Simulation summary

Y6Ru4ZnCd [P4/mmm, tetragonal], -2.25% [001] uniaxial strain | PBEsol (remark: doubtful) | energy relative to the unstrained cell 2.342 meV/atom
Zn7Ni [Fm-3m, cubic] | LDA | density of states within about 0.2 eV of the Fermi level 0.262 states/eV per atom
Ba4NiAu [C2/m, monoclinic] | r2SCAN | volume 47 Å³/atom
Mn2Ir5Rh5 [Pmmm, orthorhombic], shear strain of +4.5% between the [010] and [100] directions | PBEsol | mean distance to the nearest neighbour 2.615 Å | shortest distance from Mn to its first shell of neighbours 2.615 Å | longest distance from Mn to its first shell of neighbours 2.735 Å
Sc2Ni8ZnAu [P-4m2, tetragonal] | PBEsol | energy of formation -0.4 eV/atom
RuO4 [C2/c], -3% biaxial strain in the (100) plane | rev-vdW-DF2 | calculated band gap 2.3 eV
Cu3Pd3In2SnSb [Pm], +1.5% biaxial strain in the (001) plane | LDA | calculated band gap 0.0 eV
Rh4Zn3As [I4/mmm] | PBEsol | energy of formation -0.4 eV/atom
ScZnBi [I4/mmm, tetragonal] | r2SCAN | volume 23 Å³/atom
ScHf2As [Cmcm, orthorhombic] | r2SCAN | density 9.665 g/cm³ | mean distance to the nearest neighbour 2.752 Å | lattice constant a 3.552 Å | lattice constant b 10.68 Å | lattice constant c 8.641 Å | mean distance from the Hf site to its 10 nearest neighbours 3.048 Å
In4AlP4Sb [Imm2, orthorhombic] | MS0 | volume 26 Å³/atom
BaSrCd2Zn2N4 [Amm2, orthorhombic] | PBEsol | lowest optical phonon at the zone centre (negative if imaginary) -59.56 cm⁻¹
Sr3V2O8 [R-3m], -1.5% biaxial strain in the (0001) plane | PBEsol (remark: doubtful) | hole mass (harmonic mean over directions) 1.890 m_e
TaSeS [R3m, rhombohedral], R3m ordering, 15% unlike pairs | rev-vdW-DF2 | energy of formation -1.0 eV/atom
MgPd4Pt4 [I4/mmm, tetragonal] | r2SCAN | density of states within about 0.2 eV of the Fermi level 1.100 states/eV per atom
HgCd3Zn4Te8 [R3m, rhombohedral], shear strain of +2.4% between the [0001] and [1-100] directions | Stillinger-Weber (force field) | energy relative to the unstrained cell 0.891 meV/atom | shear stress 0.388 GPa